DFT results

At the GGA-PBEsol level, CuCdGaS$_3$ in Cm, no. 8 shows a V/N of 20.2 Å³ per atom.
At the WC level, substitutional Zn on the Pd site ($\mathrm{Zn_{Pd}}$) in L12 Pd$_3$Sn (on 1 of 24 sublattice sites) shows a calculated HOMO-LUMO energy gap ΔE$_{HL}$ of 0.000 eV.